Formula, Symmetry, System, Method, Result
ordered Cd₀.₂Zn₀.₈S, P3m1, -1% biaxial strain in the (0001) plane, PBE, hole conductivity effective mass (directional harmonic mean) 0.640 m_e
ordered Al₀.₅Ga₀.₅, P4/mmm, at 8 GPa, MACE-MPA-0 (machine-learned potential), lowest zone-centre optic mode frequency (negative when imaginary) 171.4 1/cm
InBNBi, Cm, on the lattice of InBNSb, PBE+D3(BJ), density of states within about 0.2 eV of the Fermi energy 0.324 states/eV per atom; average Fermi velocity 7.265 10⁵ m/s
palladium platinum cobalt oxide PdPtCo₂O₄, C2/m, +3% biaxial strain in the (100) plane, r2SCAN, density of states within about 0.2 eV of the Fermi energy 0.125 states/eV per atom